Simulation summary

With DFT (LDA), we obtain for rhombohedral cesium chromium telluride CsCrTe2 [R3m, No. 160] (at 0.5 GPa) a volume per atom of 29.3 Å3/atom. With hybrid DFT (HSE06), we obtain for BaNiPdP4 [I-4m2] (-0.5% uniaxial strain along [100]) a volume per atom of 18.5 Å3/atom. Calculations on tetragonal rubidium osmium sulfide Rb3OsS4 [I4/mmm, No. 139] with DFT-PBEsol yield a volume per atom of 28.2 Å3/atom. With DFT-PBEsol, we obtain for NaCdBr3 [R-3] an electron effective mass m* of 0.29 m0. With r²SCAN+rVV10, we obtain for Mo5Ni [C2/m] (remark: doubtful: it includes the strain energy of another functional's geometry) a formation energy from the elements of 0.28 eV/atom. With DFT-PBEsol, we obtain for Cu2MgSiSSe3 [Cm] a volume per atom of 20.8 Å3/atom. Calculations on Mg3Cu4Sn [I4/mmm] with SOGGA yield a bulk modulus of 87 GPa. Calculations on triclinic CH8N4O4S [P-1, No. 2] with DFT (LDA) yield a calculated E_g (direct) of 5.303 eV. With SCAN, we obtain for orthorhombic hafnium zirconium titanium arsenide HfZrTi2As2 [Cmmm, No. 65] (remark: doubtful: it includes the strain energy of another functional's geometry) a formation energy from the elements of -1.03 eV/atom. Calculations on BaMn2Si2 [I4/mmm] with hybrid DFT (HSE06) (remark: doubtful: it relaxed to a cell whose proportions differ from the given one's by over 8%) yield a volume per atom of 21.6 Å3/atom. Calculations on NbNi2 [Immm] with DFT (r2SCAN) yield an a of 2.755 Å, a b-axis length of 3.541 Å, a c-axis lattice parameter of 7.883 Å, a density of 9.084 g cm⁻³, an average nearest-neighbour interatomic distance of 2.569 Å and a shortest bond length from Ni to its first coordination sphere of 2.560 Å. With CHGNet 0.3.0 (machine-learned potential), we obtain for trigonal BaRhO6I [P312, No. 149] (at 15 GPa) (remark: doubtful: it relaxed to a cell whose proportions differ from the given one's by over 8%) a volume per atom of 13.7 Å3/atom. Calculations on orthorhombic MgSnCSe [Amm2, No. 38] with DFT (r2SCAN) yield a density of 4.616 g cm⁻³, an average nearest-neighbour interatomic distance of 2.279 Å, an a of 7.664 Å, a b-axis length of 7.643 Å and a c-axis lattice parameter of 11.50 Å. Calculations on triclinic Pd2Si5GeP4 [P1, No. 1] (-1.5% uniaxial strain along [010]) with vdW-DF2 (remark: doubtful: the gap is so narrow that the bands may be crossed or inverted) yield a calculated E_g (direct) of 0.835 eV. With TM, we obtain for cubic ordered Mo0.375W0.625 [Im-3m, No. 229] a density of electronic states g(E) within roughly 0.2 eV on either side of the Fermi level of 0.513 states/eV per atom. With PET-MAD-S 1.6 (machine-learned potential), we obtain for hexagonal Ta4AuC2As [P-6m2, No. 187] (+0.8% biaxial strain in the (0001) plane) a volume per atom of 14.6 Å3/atom. With HSE06+BSE, we obtain for rhombohedral SrCaS2O8 [R-3, No. 148] (+1.6% uniaxial strain along [0001]) a ground-state direct-exciton binding energy of 1.141 eV and an index of refraction at 589 nm (excitons included) of 1.707. With r²SCAN0, we obtain for monoclinic ordered GeSe0.5Te0.5 [Cm, No. 8] (+3% biaxial strain in the (001) plane) a calculated E_g (direct) of 1.753 eV. With DFT (r2SCAN), we obtain for cubic Rh-Ga compound RhGa2 [Fm-3m, No. 225] a density of electronic states g(E) within roughly 0.2 eV on either side of the Fermi level of 0.460 states/eV per atom, a Fermi velocity averaged over the Fermi surface of 8.742 10⁵ m/s, a Voigt–Reuss–Hill shear modulus of 22.89 GPa, a polycrystalline Young's modulus (Hill) of 65.01 GPa, a C11 of 157.5 GPa and a C12 of 124.2 GPa. Calculations on monoclinic C4H6O2 [P21/c, No. 14] (at 3 GPa) with HSE06+D3 yield a longest C bond length in the first coordination shell of 1.495 Å and a (V − V_0)/V_0 of -14.52 %. With DFT-PBEsol, we obtain for cubic BaMgLaTaO6 [F-43m, No. 216] a formation energy from the elements of -3.12 eV/atom. With DFT (r2SCAN), we obtain for tetragonal lanthanum nickel indium silicide La2Ni4InSi3 [P-4m2, No. 115] a volume per atom of 17.1 Å3/atom. With MS2, we obtain for tetragonal Ir-Co-Al compound Ir4CoAl5 [P4/mmm, No. 123] (-1.2% biaxial strain in the (001) plane) a total magnetic moment per atom of 0.07 μB/atom. Calculations on tetragonal HfAuGeSi [P4/nmm, No. 129] with r²SCAN+rVV10 yield a density of electronic states g(E) within roughly 0.2 eV on either side of the Fermi level of 0.392 states/eV per atom.